Crystal	Symmetry	Case	Method	Result
Cd3ZnS3Te	P3m1	(11-20) surface, 8.3 Å film	r2SCAN meta-GGA	conduction band minimum below the vacuum level 3.85 eV
Ge (germanium)	P4$_{3}$2$_{1}$2, #96	substitutional Re (site 1 of 2), 1 in 48	HSE06 hybrid DFT	unit-cell edge length a 5.940 Å; cell parameter along the c axis 7.068 Å; average of the 4 shortest interatomic distances from the doping site 2.464 Å; per-atom volume change ΔV/V$_{0}$ -0.266 %